Computed values

crystal & space group & case & theory & remark & result \\
\hline
h-BN & - & (B_N–Be_B) defect complex, at the measured lattice, charge +3, atom: B with 3 N at 1.50 to 1.54 Å and 1 Be at 2.00 Å, part of the defect & DFT-r2SCAN & - & net Bader charge on B in the ground state 2.16 e; Bader charge difference Δq of B (defective minus pristine crystal) -0.06 e \\
RuO2 & No. 136 & B bound to the Ru vacancy, B in 3-fold O coordination & DFT-r2SCAN & run without spin, though r2SCAN would give the crystal moments & net Bader charge of boron 2.38 e; B Bader volume 1.6 Å^3 \\